First-principles data

orthorhombic Sr$_2$La$_2$O$_5$ (space group #64) was studied in r2SCAN, where its first-step gravimetric water uptake from ice, relative to the starting solid equals 6.8 %.